First-principles data

Q: What does PBEsol give for a neutral Fe vacancy in FeMn2S4 in Cm (28-atom cell) (remark: doubtful)?
A: The density of states within about 0.4 eV of the Fermi energy is 0.708 states/eV per atom, the spin polarisation of the electronic states near the Fermi level is 8.89 %, the M_tot per cell is 0.302 μB and the max. atomic spin moment m_s is 3.216 μB.

Q: What does PBEsol give for an isolated sheet of Mn2CoO6 (remark: not the ground state; doubtful: the cells may be in different spin or electronic states, so their differences needn't come from the stated change)?
A: The density of states within about 0.4 eV of the Fermi energy is 0.554 states/eV per atom and the spin polarisation of the electronic states near the Fermi level is -11.23 %.

Task: estimate the r2SCAN result for an Ag atom occupying a Pd lattice site in L12 PdCu3 (1 in 8).
Answer: density of states within about 0.4 eV of the Fermi energy 0.307 states/eV per atom

Q: What does HSE06 give for Nb4Mo3Rh in Pmmm?
A: The density of states within about 0.4 eV of the Fermi energy is 0.474 states/eV per atom.

Task: estimate the PBEsol result for a K atom occupying a Ba lattice site in Ba2Pt8As in Cm (1 in 6).
Answer: density of states within about 0.4 eV of the Fermi energy 0.538 states/eV per atom

Task: estimate the HSE06 result for Pt substituting for V in A15 V3Ir in Pm-3n (1 in 24).
Answer: density of states within about 0.4 eV of the Fermi energy 0.493 states/eV per atom

Q: What does vdW-DF-C09 give for an Al atom occupying a Si lattice site (next to 1 Ir, 7 Nb and 1 Si) in Nb2IrSi2 in C2/m (1 in 12)?
A: The density of states within about 0.4 eV of the Fermi energy is 0.486 states/eV per atom.

Q: What does HSE12 give for Ca3Cu2 in P4/mbm?
A: The density of states within about 0.4 eV of the Fermi energy is 0.534 states/eV per atom.

Task: estimate the HSE06 result for β1-Cu3Al.
Answer: density of states within about 0.4 eV of the Fermi energy 0.226 states/eV per atom

Q: What does r2SCAN-L give for In4N3P in P3m1?
A: The density of states within about 0.4 eV of the Fermi energy is 0.079 states/eV per atom.

Task: estimate the PBEsol result for La2Pt4Ga3Si in P-4m2.
Answer: density of states within about 0.4 eV of the Fermi energy 0.564 states/eV per atom

Task: estimate the r2SCAN result for a Zn atom occupying an Al lattice site (11-fold site) in Fe5Al8 in I-43m (1 in 16).
Answer: density of states within about 0.4 eV of the Fermi energy 0.406 states/eV per atom, spin polarisation of the electronic states near the Fermi level -48.32 %, M_tot per cell 17.25 μB and max. atomic spin moment m_s 2.330 μB

Task: estimate the HSE06 result for a neutral Zn vacancy in Nb4AuZnC2 in P-6m2 (32-atom cell).
Answer: density of states within about 0.4 eV of the Fermi energy 0.418 states/eV per atom

Task: estimate the r2SCAN result for a vanadium atom occupying a Nb lattice site (site 2 of 3) in Nb5SnGe2 in Fmmm (1 in 20).
Answer: density of states within about 0.4 eV of the Fermi energy 0.440 states/eV per atom

Q: What does r2SCAN+rVV10 give for MgPt6Al in P4/mmm?
A: The density of states within about 0.4 eV of the Fermi energy is 0.645 states/eV per atom.

Q: What does HSE06 give for V2W7 in P-3m1?
A: The density of states within about 0.4 eV of the Fermi energy is 0.344 states/eV per atom.

Task: estimate the HSE06 result for a neutral Ti-on-Pt antisite (13-fold site) in TiPt2CuAl2 in P2/m (36-atom cell).
Answer: density of states within about 0.4 eV of the Fermi energy 0.344 states/eV per atom

Task: estimate the r2SCAN result for ZrNiPt7 in Fmm2.
Answer: density of states within about 0.4 eV of the Fermi energy 0.737 states/eV per atom, spin polarisation of the electronic states near the Fermi level -24.66 %, max. atomic spin moment m_s 0.879 μB and mixing energy relative to ZrPt8 and ZrNi8 in the I4/mmm structure -35.61 meV atom⁻¹

Q: What does HISS give for a Ba atom occupying a La lattice site in La2BiS in R-3m (1 in 14)?
A: The density of states within about 0.4 eV of the Fermi energy is 0.348 states/eV per atom.

Task: estimate the PBEsol result for a Cd atom occupying an Al lattice site (12-fold site) in Ir5Al6 in C2/m (1 in 18).
Answer: density of states within about 0.4 eV of the Fermi energy 0.262 states/eV per atom

Task: estimate the PBEsol result for a neutral In-on-Sb antisite defect (next to 3 B) in InB4Sb5 in Cm (30-atom cell).
Answer: density of states within about 0.4 eV of the Fermi energy 0.149 states/eV per atom

Task: estimate the PBEsol result for Pt4BiSb3Se4 in Cm (remark: doubtful: the average over energy may be far from the value at the Fermi level itself, and can even change the other way).
Answer: density of states within about 0.4 eV of the Fermi energy 0.424 states/eV per atom

Q: What does r2SCAN give for V2CGe in R3m?
A: The density of states within about 0.4 eV of the Fermi energy is 0.631 states/eV per atom.

Q: What does BLYP give for MnCo in Pmma?
A: The density of states within about 0.4 eV of the Fermi energy is 1.161 states/eV per atom.